First-principles data

With r2SCAN+rVV10, we obtain for PmP2O6Br in I4/mmm a ΔHf of -2.5 eV atom⁻¹.
Calculations on Mn2Au2Te in Cmcm with r2SCAN+rVV10 yield a ΔHf of -0.2 eV atom⁻¹.
With DFT (r2SCAN), we obtain for Fe4Ni2Pt in I4/mmm a ΔHf of -0.1 eV atom⁻¹.
With DFT (r2SCAN), we obtain for cascandite (CaScSi3O8(OH)) a ΔHf of -3.1 eV atom⁻¹.
Calculations on Bi2FeTe5 in P-1 with r2SCAN+rVV10 yield a ΔHf of -0.1 eV atom⁻¹.
Calculations on KSr2Be2(BC4O12)(CO3)2 in C2 with DFT (r2SCAN) yield a ΔHf of -2.1 eV atom⁻¹.
Calculations on In in Cmcm (spin polarisation off) with DFT (r2SCAN) yield a ΔHf of 0.0 eV atom⁻¹.
With DFT (r2SCAN), we obtain for BaMn3Se4 in Cm a ΔHf of -1.3 eV atom⁻¹.
With r2SCAN+rVV10, we obtain for SnVO3F in Pca21 a ΔHf of -2.4 eV atom⁻¹.
With r2SCAN+U, we obtain for BaLaYMnO6 in Cmcm a ΔHf of -3.1 eV atom⁻¹.
With DFT (r2SCAN), we obtain for Sn5C in P2/m a ΔHf of 0.1 eV atom⁻¹.
Calculations on AgGeAsO6 in P312 with DFT (r2SCAN) yield a ΔHf of -1.1 eV atom⁻¹.
With r2SCAN+rVV10, we obtain for ScHf(CN2)2N in P3c1 a ΔHf of -1.0 eV atom⁻¹.
With hybrid DFT (HSE06), we obtain for MgAlSiN3 in Cc a ΔHf of -1.3 eV atom⁻¹.
With DFT (r2SCAN), we obtain for V2AgAl in P4/nmm a ΔHf of -0.2 eV atom⁻¹.
With DFT (r2SCAN), we obtain for Sc3ZrCo3Pd4Sn4 in R3m a ΔHf of -0.6 eV atom⁻¹.